Simulation summary

(001)-oriented monoclinic Pd4Au3Sn2 surface (C2/m), d_slab = 8.4 Å; PBEsol; theoretical band gap E_g: 0.0 eV
orthorhombic NbPd5Si (Cmmm); r2SCAN; density of states within about 0.4 eV of the Fermi energy: 0.751 states/eV per atom